Computed values

## C8H6Cl4 (space group P-1)
r2SCAN+D3(BJ) results
average volume per atom: 13 Å^3/atom